At the r²SCAN level, an O atom (bonded to 1 In and 2 Ga; 3.65 Å from the defect) at interstitial H (charge -1; as H on metal; nearest metals In at 1.8 Å, In at 1.9 Å, In at 2.6 Å, Zn at 3.2 Å and In at 3.6 Å) in InGaZnO4 quenched into the amorphous state at 270 K ps⁻¹ (remark: not checked against measurements; a learned potential made the glass; usually not the lowest form at this charge; without the cell's charged background, about 0.2 eV higher per unit of positive charge; with the core hole its sign may differ) shows an initial-state ΔBE(O 1s) vs. the O mean in the defect-free film of -0.03 eV and an O 1s binding energy shift in the initial-state approximation, relative to the same atom without the defect of -0.01 eV.
At the r²SCAN level, an O atom (neighbours Zn at 2.09 Å (which has 4 O), In at 2.12 Å (5 O), Zn at 2.12 Å (4 O), In at 2.14 Å (6 O); 2.45 Å from the defect) at an O vacancy holding one H (charge +1; as H on metal; the missing O was bonded to 1 In and 2 Zn; nearest metals Zn at 1.9 Å, In at 2.0 Å, Zn at 2.0 Å, In at 3.2 Å and Zn at 3.3 Å) in amorphous In-Zn oxide (In:Zn = 1:2) (remark: not checked against measurements; a learned potential made the glass; without the cell's charged background, about 0.2 eV higher per unit of positive charge; with the core hole its sign may differ) shows an initial-state ΔBE(O 1s) vs. the O mean in the defect-free film of 0.37 eV and an O 1s binding energy shift in the initial-state approximation, relative to the same atom without the defect of 0.44 eV.